When a ferroelectric Pca2_1 Hf0.5Zr0.5O2(001) film sandwiched between W(110) electrodes under short-circuit conditions (bcc W strained to fit an ordered-alloy film of 8 cation layers, sharp interfaces, single domain, P defined relative to cubic fluorite, top-electrode interface with 100% Al substitution in the outermost cation layer and 1/2 O removed per substituent, poled toward the top electrode) is calculated with r2SCAN+rVV10 (remark: not checked against measurements), the through-thickness electric field in the film (positive along P, negative against it) is -0.8 MV/cm.